Simulation summary

r²SCAN+rVV10 gives trigonal TiSeTe (#164) (remark: without LO-TO splitting) an ω_max(Γ) of 299 cm-1.

SevenNet-l3i5 (machine-learned potential) predicts that tetragonal Hf5Cd (#123) (remark: without LO-TO splitting) has an ω_max(Γ) of 128 cm-1.

DFT-PBEsol predicts that In3Ga2P4As (Imm2) (remark: without LO-TO splitting) has an ω_max(Γ) of 344 cm-1.

HSE12 predicts that monoclinic Ag2In2SeS3 (#5) (remark: without LO-TO splitting) has an ω_max(Γ) of 330 cm-1.